DFT-r2SCAN gives InGa3AlP5 [R3m] (remark: without LO-TO splitting) a highest optical phonon frequency at Γ of 453 cm^-1.
DFT-HSE06 predicts that Rb2AgRhH6 [P-3m1, trigonal] has a formation energy per atom of -0.3 eV per atom.